DFT results

crystal & case & theory & remark & co-adsorption energy of both molecules before reaction (negative if bound) [eV] & reaction energy (from the separated reactants to the separated products) [eV] & reaction energy (from the separated reactants to the separated products, at the best site found) [eV] & reaction energy (from the separated reactants to the adsorbed products, before desorption) [eV] & desorption energy of both gaseous products [eV] \\
\hline
α-cristobalite SiO2(101) terminated by 4.9 non-geminal single silanol groups per nm² & reaction O-AlMe(OiPr)* + H2O + H2O → O-Al(OH)(OiPr)* + CH4 + H2O (co-reactant's ligand exchange; following O-H* + AlMe2(OiPr) → O-AlMe(OiPr)* + CH4; the grafted Al is bonded to one O and one OH of the surface), surface cell area 1.63 nm² & HSE06-D3(BJ)//r2SCAN+rVV10 & not checked against measurements & -1.56 & -1.30 & -1.39 & -2.05 & 0.75 \\